With r2SCAN, we obtain for Be at the Al position (next to 2 As and 2 P) in InAl₃P₂As₂ [P-4m2] (1-in-12 replacement) (remark: doubtful) a net spin moment of the cell of 0.406 μB and a largest spin moment on one atom of 0.055 μB.

Calculations on a neutral F interstitial in Mg3CdZn2O6 [C222] (24-atom cell) with mTASK yield a net spin moment of the cell of 1 μB and a largest spin moment on one atom of 0.245 μB.

Calculations on a neutral vacancy on the B sublattice in Fe₂PdAl₂B₂ [Cmmm] (35-atom simulation cell) with MGGAC (remark: doubtful) yield a net spin moment of the cell of 13.95 μB.

With r2SCAN, we obtain for As at the Se position (site 4 of 6) in MgCd₃Zn₂Se₆ [Cm] (1-in-18 replacement) a net spin moment of the cell of 0.998 μB and a largest spin moment on one atom of 0.235 μB.

Calculations on As at the O position (next to 1 W) in wolframite-type magnesium tungstate [P2/c] (1-in-16 replacement) with PBEsol yield a net spin moment of the cell of 1 μB.

Calculations on Zn at the Fe position in HfCrFeAl [F-43m] (1-in-8 replacement) with r2SCAN+rVV10 (remark: doubtful: the moment doesn't fit the electron count, so bands are partly filled on this k-mesh) yield a net spin moment of the cell of 25.34 μB and a largest spin moment on one atom of 3.369 μB.

Calculations on neutral interstitial H in alpha-SrGeP₂O₈ (48-atom simulation cell) with r2SCAN yield a net spin moment of the cell of 1 μB and a largest spin moment on one atom of 0.246 μB.

With HSE06+D3(BJ), we obtain for P substituting for S (site 2 of 3) in Zr2TiS6 [P-3m1] (1 in 24) (remark: doubtful) a net spin moment of the cell of 0.000 μB and a largest spin moment on one atom of 0.000 μB.

With r2SCAN, we obtain for Cd substituting for Ga (site 7 of 7) in Ga7P2As3Sb2 [P1] (1 in 14) (remark: doubtful) a net spin moment of the cell of 0.333 μB and a largest spin moment on one atom of 0.071 μB.

With r2SCAN+rVV10, we obtain for Co at the Ge position (site 1 of 2) in α-germanium nitride (1-in-12 replacement) a net spin moment of the cell of 5 μB and a largest spin moment on one atom of 2.918 μB.

With mTASK, we obtain for Se at the Al position (4-fold site) in brownmillerite dicalcium aluminate (1-in-8 replacement) a net spin moment of the cell of 1 μB and a largest spin moment on one atom of 0.414 μB.

With HSE06, we obtain for I at the Se position (next to 4 Hg) in Hg₃Zn₅S₅Se₃ [P3m1] (1-in-9 replacement) (remark: doubtful) a net spin moment of the cell of 0.500 μB and a largest spin moment on one atom of 0.038 μB.

With PBEsol, we obtain for Hg at the Al position in calcium titanate-type magnesium aluminate (1-in-12 replacement) a net spin moment of the cell of 1 μB and a largest spin moment on one atom of 0.216 μB.

With r2SCAN, we obtain for Cd substituting for Sc in ScBi2InO6 [R3] (25% Cd) a net spin moment of the cell of 1 μB and a largest spin moment on one atom of 0.186 μB.

With HSE06+D3(BJ), we obtain for a neutral S vacancy (site 2 of 8) in WMo2VS8 [P3m1] (36-atom cell) a net spin moment of the cell of 1 μB and a largest spin moment on one atom of 0.306 μB.

Calculations on a neutral vacancy on the Sn sublattice (site 2 of 2) in MoPd₁₂Sn₃ [P4/mmm] (32-atom simulation cell) with r2SCAN (remark: doubtful) yield a net spin moment of the cell of 1.703 μB.

Calculations on Ta substituting for Ga in Ga2Te5 [I4/m] (1 in 8) with PBEsol+SOC (remark: doubtful: the moment doesn't fit the electron count, so bands are partly filled on this k-mesh) yield a net spin moment of the cell of 1.808 μB, a largest spin moment on one atom of 0.904 μB and a largest orbital moment on one atom, in size of 0.216 μB.

Calculations on a neutral vacancy on the Sb sublattice (site 3 of 3) in ordered In₀.₂Al₀.₈Sb [I-4m2] (30-atom simulation cell) with r2SCAN (remark: doubtful: the moment doesn't fit the electron count, so bands are partly filled on this k-mesh) yield a net spin moment of the cell of 0.718 μB and a largest spin moment on one atom of 0.107 μB.

With r2SCAN, we obtain for Ru at the vanadium position in trirutile Ta₂VO₆ (1-in-4 replacement) (remark: not the ground state) a net spin moment of the cell of 9 μB and a largest spin moment on one atom of 2.213 μB.

Calculations on Re at the Se position in beta-indium monoselenide (x_Re = 6.25%) with MVS yield a net spin moment of the cell of 3 μB and a largest spin moment on one atom of 2.350 μB.

Calculations on a neutral vacancy on the Fe sublattice in FePt₆Cu [Fm-3m] (32-atom simulation cell) with r2SCAN+rVV10 (remark: not the ground state; doubtful) yield a net spin moment of the cell of 12.39 μB.

With B3PW91, we obtain for a neutral vacancy on the O sublattice (site 3 of 4) in SrCaU₂O₈ [P2/m] (24-atom simulation cell) a net spin moment of the cell of 2 μB and a largest spin moment on one atom of 1.036 μB.

With GAM, we obtain for Sb at the Se position in BaSrSe₂O₆ [R-3] (1-in-8 replacement) a net spin moment of the cell of 1 μB and a largest spin moment on one atom of 0.201 μB.

Calculations on neutral Ga on the Se site (site 4 of 7) in a sheet of In₆Ga₂TeSe₇ (32-atom simulation cell) with r2SCAN (remark: doubtful) yield a net spin moment of the cell of 0.333 μB and a largest spin moment on one atom of 0.057 μB.